Computed values

Task: estimate the LC-ωPBE-D3(BJ)/SMD//B3LYP-D4 result for the aqueous cleavage of the In-N bond of InCl2(H2O)-NHIn(OH)2(H2O) (a cluster model of InN) by H3PO4 (3 further explicit waters, etchant at 1 mol/L, a path on which the metal first binds the new group) (remark: this method missed its lab check; includes the metal's uptake of water; the metal may hold too few waters; forms with a further bridge, which can be much lower, were left out).
Answer: G_rel of the product complex (25 °C, reference: infinitely separated reactants) -89.0 kJ/mol

Q: What does ωB97M-V/SMD//B3LYP-D4 give for aqueous Si-O scission with OH⁻ as the etching species (SiF3-OSi(OH)3 cluster for SiO2) (1 additional explicit water molecule(s), etchant 1 mol/L, associative pathway) (remark: this method missed its lab check; with so few waters the separated reactants lie too high, so the etchant seems too reactive)?
A: The G_rel of the product complex (25 °C, reference: infinitely separated reactants) is -109.4 kJ/mol.

Task: estimate the LC-ωPBE-D3(BJ)/SMD//B3LYP-D4 result for aqueous Si-O scission with HF2⁻ as the etching species (SiF3-OSi(OH)3 cluster for SiO2) (extra explicit waters: 2, etchant: 1 M, mechanism: associative) (remark: this method missed its lab check).
Answer: G_rel of the product complex (25 °C, reference: infinitely separated reactants) -42.4 kJ/mol

Q: What does r²SCAN-D4/SMD//B3LYP-D4 give for NH3-mediated W–O bond hydrolysis in WO2(OH)–OWO2OH (WO3 cluster model) in water (extra explicit H2O: 3, etchant: 1 mol/L, reaction type: hydrolysis) (remark: this method missed its lab check; includes the metal's uptake of water; the metal may hold too few waters; forms with a further bridge, which can be much lower, were left out)?
A: The G_rel of the product complex (25 °C, reference: infinitely separated reactants) is -66.5 kJ/mol.

Task: estimate the ωB97M-V/SMD//B3LYP-D4 result for the aqueous cleavage of the Al-As bond of AlCl2(H2O)-AsH2 (a cluster model of AlAs) by acid hydrolysis with H3O⁺ (3 further explicit waters, etchant at 1 mol/L, hydrolysis) (remark: this method missed its lab check; includes the metal's uptake of water; the metal may hold too few waters).
Answer: G_rel of the product complex (25 °C, reference: infinitely separated reactants) -91.5 kJ/mol

Task: estimate the LC-ωPBE-D3(BJ)/SMD//B3LYP-D4 result for the aqueous cleavage of the Si-O bond of SiF3-OSi(OH)F2 (a cluster model of SiO2) by water (3 further explicit waters, in pure water, associative path) (remark: this method missed its lab check).
Answer: G_rel of the product complex (25 °C, reference: infinitely separated reactants) 0.1 kJ/mol

Q: What does PBE0-D3(BJ)/SMD//B3LYP-D4 give for the aqueous cleavage of the Si-Si bond of SiF3-SiH2CH3 (a cluster model of carbon-doped silicon) by water (extra explicit H2O: 3, medium: pure water, mechanism: associative) (remark: this method missed its lab check; a structure keeps a stray imaginary mode)?
A: The G_rel of the product complex (25 °C, reference: infinitely separated reactants) is -75.4 kJ/mol.

Task: estimate the PBE0-D3(BJ)/SMD//B3LYP-D4 result for the aqueous cleavage of the Ge-O bond of Ge(OH)3-OGe(OH)3 (a cluster model of GeO2) by H3PO4 (4 further explicit waters, etchant at 1 mol/L, associative path) (remark: this method missed its lab check).
Answer: G_rel of the product complex (25 °C, reference: infinitely separated reactants) 5.1 kJ/mol

Q: What does PBE0-D3(BJ)/SMD//B3LYP-D4 give for the aqueous cleavage of the Si-H bond in SiH(NH2)2-H (cluster model of H-rich nitride or polysilazane) by OH⁻ (extra explicit waters: 3, etchant: 1 M, mechanism: associative) (remark: this method missed its lab check)?
A: The G_rel of the product complex (25 °C, reference: infinitely separated reactants) is -68.4 kJ/mol.

Q: What does DLPNO-CCSD(T)/CBS//B3LYP-D4 plus ωB97M-V/SMD solvation give for Si–P bond cleavage of the SiF3–PH2 cluster (P-doped Si model) by HF2⁻ in water (extra explicit waters: 3, etchant: 1 M, mechanism: associative) (remark: this method missed its lab check)?
A: The G_rel of the product complex (25 °C, reference: infinitely separated reactants) is -125.4 kJ/mol.

Q: What does ωB97M-V/SMD//B3LYP-D4 give for Si(NHSiH3)2(NH2)-NH2 + HO2⁻ (O-O intact) in aqueous solution, Si-N bond cleavage (silicon nitride cluster model) (extra explicit waters: 3, etchant: 1 M, mechanism: associative) (remark: this method missed its lab check)?
A: The G_rel of the product complex (25 °C, reference: infinitely separated reactants) is -41.1 kJ/mol.

Task: estimate the PBE0-D3(BJ)/SMD//B3LYP-D4 result for the NH3-assisted oxidation by H2O2 in water of the Ge-Si bond in a Ge(SiH3)3-SiH3 cluster representing SiGe (+3 explicit H2O, [preassociated etchant] = 1 M, stepwise oxidation) (remark: this method missed its lab check).
Answer: G_rel of the product complex (25 °C, reference: infinitely separated reactants) -356.6 kJ/mol